Simulation summary

* rubidium lithium tantalum oxide (RbLiTa2O6) [Fm-3m], same cell size and shape as CsLiTa2O6: LDA effective mass of electrons 0.40 m0
* hafnium zirconium oxide (HfZrO4) [Pc]: GLLB-SC effective mass of electrons 1.60 m0
* tin silicide (SnSi11) [Cm], uniaxial ε_[001] = -2.25%, ε⊥ = 0: PBE (remark: doubtful) effective mass of electrons 0.30 m0
* Ba3SrNb2O9 [P-3m1], -1.5% biaxial strain in the (0001) plane: PBE (remark: doubtful) effective mass of electrons 0.77 m0
* Ga2Al2PAs3 [P-4m2], +0.5% biaxial strain in the (001) plane: PBEsol effective mass of electrons 0.13 m0
* beta-Si3N4, uniaxial strain ε = -2% along [1-100]: PBEsol+D3(BJ) effective mass of electrons 0.49 m0; vs lab value: Si3N4 (amorphous): electron mass = 0.5 m_e (film, approximate value)
* Ge2Bi2Te5 [R3m]: rev-vdW-DF2 (remark: doubtful: the gap is so narrow that the bands may be inverted) effective mass of electrons 0.19 m0
* gallium aluminum nitride (GaAl5N6) [P-6m2]: LDA effective mass of electrons 0.37 m0